Calculated properties

Crystal & Symmetry & System & Method & Remark & Result \\
\hline
cubic Y2O3 & Ia-3 & Al on Y's site, on the Y site with 6 O neighbours at a mean 2.28 Å, net spin 2 μB at charge +2 and 1 μB at charge +1 & HSE06 hybrid DFT & - & charge-state transition level (2+/1+) referenced to the VBM 0.63 eV; charge-state transition level (2+/1+) under the CBM 5.03 eV \\
IGZO (InGaZnO₄) & P2/m, No. 10 & Si_Ga–V_In center, cation-ordered model, 6-fold O-coordinated In site, mean neighbour distance 2.19 Å, spin moment 2 μB at charge 0 and 1 μB at charge -1 & DD-r²SCAN & one charge is never the lowest (negative U); the same atoms are lower as another defect & charge-state transition level (0/1-) referenced to the VBM 1.69 eV; charge-state transition level (0/1-) under the CBM 2.39 eV \\